According to HSE06, Ca3Ag2Sn2P4 (space group P-3m1) has a theoretical band gap of 0.00 eV.
According to r²SCAN+rVV10, CsAg2YCl6 (space group R3) has an energy above hull of 58 meV/atom, a cohesive energy of 3.74 eV/atom and a density of 3.90 g/cm³.
At the r2SCAN level, the Cu-Ag-Au compound Cu5AgAu6 (space group Immm, no. 71) shows a unscreened plasma energy of free electrons of 8.32 eV, a least unscreened plasma energy over polarisations of 7.99 eV, a plasmonic quality −ε1/ε2 at 633 nm of 1.4, a sunlight absorbed by an opaque piece of 21 %, a daylight through a 10 nm film of 44 % and a width of hyperbolic range of 0.00 eV.
According to r2SCAN, the Fe-Pd-Ga compound FePd12Ga3 (space group P4/mmm, no. 123) has a nearest neighbours (Fe–Pd) of 2.71 Å, a nearest neighbours (Pd–Ga) of 2.71 Å and a nearest neighbours (Pd–Pd) of 2.71 Å.
At the r²SCAN+U level, Ra2GdCu2CoO7 (space group Pmmm, no. 47) shows an energy above hull of 30 meV/atom, a density of 8.19 g/cm³ and a formation energy with spin-orbit coupling of -2.078 eV/atom.
According to r²SCAN+rVV10, LaRhBi2 (space group P4/nmm) has a nearest neighbours (Rh–Bi) of 2.75 Å, a nearest neighbours (Bi–Bi) of 3.25 Å and a nearest neighbours (La–Rh) of 3.30 Å.
At the r²SCAN+U level, Li2SrUF8 (lithium strontium uranium fluoride) (space group I-4, no. 82) shows a field gradient Vzz (Sr) of -3.04 ×10²¹ V/m², a field gradient's asymmetry (Sr) of 0.06, a quadrupole coupling size (Sr) of 22.4 MHz and a highest NQR line (Sr) of 3.73 MHz.
At the r2SCAN level, Ca2NiRhZn (space group Imm2) shows a mean Bader basin volume (Ca) of 14.2 Å³, a mean Bader basin volume (Ni) of 21.3 Å³, a mean Bader basin volume (Rh) of 27.5 Å³ and a mean Bader basin volume (Zn) of 20.1 Å³.